gaseous Sn(OAc), name: (acetato)tin | binary-encounter-Bethe (BEB) theory on G0W0 levels//ωB97X-D3(BJ) (remark: not checked against measurements) | total electron-impact ionization cross section Q$_{ion}$(8 eV): 0.379 Å² | total electron-impact ionization cross section Q$_{ion}$(10 eV): 0.953 Å² | total electron-impact ionization cross section Q$_{ion}$(12 eV): 1.64 Å² | total electron-impact ionization cross section Q$_{ion}$(15 eV): 2.90 Å² | total electron-impact ionization cross section Q$_{ion}$(20 eV): 5.42 Å² | total electron-impact ionization cross section Q$_{ion}$(30 eV): 8.91 Å²
gaseous SnMe2(iPr), name: isopropyldimethyltin | binary-encounter-Bethe (BEB) theory on G0W0 levels//ωB97X-D3(BJ) (remark: not checked against measurements) | total electron-impact ionization cross section Q$_{ion}$(8 eV): 0.123 Å² | total electron-impact ionization cross section Q$_{ion}$(10 eV): 0.660 Å² | total electron-impact ionization cross section Q$_{ion}$(12 eV): 1.64 Å² | total electron-impact ionization cross section Q$_{ion}$(15 eV): 3.91 Å² | total electron-impact ionization cross section Q$_{ion}$(20 eV): 8.83 Å² | total electron-impact ionization cross section Q$_{ion}$(30 eV): 15.4 Å²
gaseous RuO, name: ruthenium monoxide | binary-encounter-Bethe (BEB) theory on G0W0 levels//ωB97X-D3(BJ) (remark: not checked against measurements) | total electron-impact ionization cross section Q$_{ion}$(8 eV): 0.0105 Å² | total electron-impact ionization cross section Q$_{ion}$(10 eV): 0.394 Å² | total electron-impact ionization cross section Q$_{ion}$(12 eV): 1.06 Å² | total electron-impact ionization cross section Q$_{ion}$(15 eV): 2.32 Å² | total electron-impact ionization cross section Q$_{ion}$(20 eV): 4.11 Å² | total electron-impact ionization cross section Q$_{ion}$(30 eV): 6.26 Å²
gaseous SiH2(NMe2), name: (dimethylamido)dihydridosilicon | binary-encounter-Bethe (BEB) theory on G0W0 levels//ωB97X-D3(BJ) (remark: not checked against measurements) | total electron-impact ionization cross section Q$_{ion}$(8 eV): 0.108 Å² | total electron-impact ionization cross section Q$_{ion}$(10 eV): 0.500 Å² | total electron-impact ionization cross section Q$_{ion}$(12 eV): 1.06 Å² | total electron-impact ionization cross section Q$_{ion}$(15 eV): 2.38 Å² | total electron-impact ionization cross section Q$_{ion}$(20 eV): 5.29 Å² | total electron-impact ionization cross section Q$_{ion}$(30 eV): 9.38 Å²
gaseous Ti(NH2)2(NMe2), name: diamido(dimethylamido)titanium | binary-encounter-Bethe (BEB) theory on G0W0 levels//ωB97X-D3(BJ) (remark: not checked against measurements) | total electron-impact ionization cross section Q$_{ion}$(8 eV): 0.138 Å² | total electron-impact ionization cross section Q$_{ion}$(10 eV): 0.747 Å² | total electron-impact ionization cross section Q$_{ion}$(12 eV): 1.83 Å² | total electron-impact ionization cross section Q$_{ion}$(15 eV): 3.88 Å² | total electron-impact ionization cross section Q$_{ion}$(20 eV): 7.95 Å² | total electron-impact ionization cross section Q$_{ion}$(30 eV): 13.6 Å²
gaseous Fe(C6H6), name: (benzene)iron | binary-encounter-Bethe (BEB) theory on G0W0 levels//ωB97X-D3(BJ) (remark: not checked against measurements; spin-contaminated) | total electron-impact ionization cross section Q$_{ion}$(8 eV): 0.716 Å² | total electron-impact ionization cross section Q$_{ion}$(10 eV): 1.62 Å² | total electron-impact ionization cross section Q$_{ion}$(12 eV): 2.79 Å² | total electron-impact ionization cross section Q$_{ion}$(15 eV): 4.96 Å² | total electron-impact ionization cross section Q$_{ion}$(20 eV): 8.87 Å² | total electron-impact ionization cross section Q$_{ion}$(30 eV): 14.5 Å²
gaseous TaF2(OH), name: difluoro(hydroxo)tantalum | binary-encounter-Bethe (BEB) theory on G0W0 levels//ωB97X-D3(BJ) (remark: not checked against measurements) | total electron-impact ionization cross section Q$_{ion}$(8 eV): 0.245 Å² | total electron-impact ionization cross section Q$_{ion}$(10 eV): 0.881 Å² | total electron-impact ionization cross section Q$_{ion}$(12 eV): 1.42 Å² | total electron-impact ionization cross section Q$_{ion}$(15 eV): 2.14 Å² | total electron-impact ionization cross section Q$_{ion}$(20 eV): 3.81 Å² | total electron-impact ionization cross section Q$_{ion}$(30 eV): 6.36 Å²
gaseous BaI, name: barium monoiodide | binary-encounter-Bethe (BEB) theory on G0W0 levels//ωB97X-D3(BJ) (remark: not checked against measurements; too low, as an outer core shell is left out) | total electron-impact ionization cross section Q$_{ion}$(8 eV): 2.62 Å² | total electron-impact ionization cross section Q$_{ion}$(10 eV): 4.41 Å² | total electron-impact ionization cross section Q$_{ion}$(12 eV): 6.65 Å² | total electron-impact ionization cross section Q$_{ion}$(15 eV): 9.09 Å² | total electron-impact ionization cross section Q$_{ion}$(20 eV): 11.4 Å² | total electron-impact ionization cross section Q$_{ion}$(30 eV): 13.2 Å²
gaseous Co(acac)(C4H6), name: (acetylacetonato)(butadiene)cobalt | binary-encounter-Bethe (BEB) theory on Hartree-Fock orbitals with an ωB97M-V threshold (remark: not checked against measurements; spin-contaminated) | total electron-impact ionization cross section Q$_{ion}$(8 eV): 0.164 Å² | total electron-impact ionization cross section Q$_{ion}$(10 eV): 0.845 Å² | total electron-impact ionization cross section Q$_{ion}$(12 eV): 1.76 Å² | total electron-impact ionization cross section Q$_{ion}$(15 eV): 3.59 Å² | total electron-impact ionization cross section Q$_{ion}$(20 eV): 8.25 Å² | total electron-impact ionization cross section Q$_{ion}$(30 eV): 16.0 Å²
gaseous TiS, name: titanium monosulfide | binary-encounter-Bethe (BEB) theory on G0W0 levels//ωB97X-D3(BJ) (remark: not checked against measurements) | total electron-impact ionization cross section Q$_{ion}$(8 eV): 0.108 Å² | total electron-impact ionization cross section Q$_{ion}$(10 eV): 1.07 Å² | total electron-impact ionization cross section Q$_{ion}$(12 eV): 2.53 Å² | total electron-impact ionization cross section Q$_{ion}$(15 eV): 4.34 Å² | total electron-impact ionization cross section Q$_{ion}$(20 eV): 6.44 Å² | total electron-impact ionization cross section Q$_{ion}$(30 eV): 8.73 Å²
gaseous Ni(allyl)2, name: bis(allyl)nickel | binary-encounter-Bethe (BEB) theory on G0W0 levels//ωB97X-D3(BJ) (remark: not checked against measurements) | total electron-impact ionization cross section Q$_{ion}$(8 eV): 0.0305 Å² | total electron-impact ionization cross section Q$_{ion}$(10 eV): 0.861 Å² | total electron-impact ionization cross section Q$_{ion}$(12 eV): 1.96 Å² | total electron-impact ionization cross section Q$_{ion}$(15 eV): 4.21 Å² | total electron-impact ionization cross section Q$_{ion}$(20 eV): 8.55 Å² | total electron-impact ionization cross section Q$_{ion}$(30 eV): 14.8 Å²
gaseous MnCp(CO)(CNMe), name: carbonyl(cyclopentadienyl)(methyl isocyanide)manganese | binary-encounter-Bethe (BEB) theory on Hartree-Fock orbitals with an ωB97M-V threshold (remark: not checked against measurements; a ground state's spin is unsure) | total electron-impact ionization cross section Q$_{ion}$(8 eV): 0.499 Å² | total electron-impact ionization cross section Q$_{ion}$(10 eV): 1.34 Å² | total electron-impact ionization cross section Q$_{ion}$(12 eV): 2.34 Å² | total electron-impact ionization cross section Q$_{ion}$(15 eV): 3.97 Å² | total electron-impact ionization cross section Q$_{ion}$(20 eV): 8.03 Å² | total electron-impact ionization cross section Q$_{ion}$(30 eV): 14.9 Å²
gaseous InMe(OSiH3), name: methyl(siloxo)indium | binary-encounter-Bethe (BEB) theory on G0W0 levels//ωB97X-D3(BJ) (remark: not checked against measurements) | total electron-impact ionization cross section Q$_{ion}$(8 eV): 0.00113 Å² | total electron-impact ionization cross section Q$_{ion}$(10 eV): 0.245 Å² | total electron-impact ionization cross section Q$_{ion}$(12 eV): 0.837 Å² | total electron-impact ionization cross section Q$_{ion}$(15 eV): 2.44 Å² | total electron-impact ionization cross section Q$_{ion}$(20 eV): 5.54 Å² | total electron-impact ionization cross section Q$_{ion}$(30 eV): 9.71 Å²
gaseous ZrCl2(NEt2), name: dichloro(diethylamido)zirconium | binary-encounter-Bethe (BEB) theory on G0W0 levels//ωB97X-D3(BJ) (remark: not checked against measurements) | total electron-impact ionization cross section Q$_{ion}$(8 eV): 0.171 Å² | total electron-impact ionization cross section Q$_{ion}$(10 eV): 0.605 Å² | total electron-impact ionization cross section Q$_{ion}$(12 eV): 1.39 Å² | total electron-impact ionization cross section Q$_{ion}$(15 eV): 4.56 Å² | total electron-impact ionization cross section Q$_{ion}$(20 eV): 10.5 Å² | total electron-impact ionization cross section Q$_{ion}$(30 eV): 18.5 Å²
gaseous Ga(vinyl)2, name: divinylgallium | binary-encounter-Bethe (BEB) theory on G0W0 levels//ωB97X-D3(BJ) (remark: not checked against measurements) | total electron-impact ionization cross section Q$_{ion}$(8 eV): 0.0988 Å² | total electron-impact ionization cross section Q$_{ion}$(10 eV): 0.427 Å² | total electron-impact ionization cross section Q$_{ion}$(12 eV): 1.37 Å² | total electron-impact ionization cross section Q$_{ion}$(15 eV): 3.08 Å² | total electron-impact ionization cross section Q$_{ion}$(20 eV): 6.14 Å² | total electron-impact ionization cross section Q$_{ion}$(30 eV): 10.3 Å²
gaseous Mo(PMe3), name: (trimethylphosphine)molybdenum | binary-encounter-Bethe (BEB) theory on G0W0 levels//ωB97X-D3(BJ) (remark: not checked against measurements; a ground state's spin is unsure) | total electron-impact ionization cross section Q$_{ion}$(8 eV): 1.89 Å² | total electron-impact ionization cross section Q$_{ion}$(10 eV): 3.70 Å² | total electron-impact ionization cross section Q$_{ion}$(12 eV): 5.41 Å² | total electron-impact ionization cross section Q$_{ion}$(15 eV): 7.95 Å² | total electron-impact ionization cross section Q$_{ion}$(20 eV): 12.4 Å² | total electron-impact ionization cross section Q$_{ion}$(30 eV): 18.1 Å²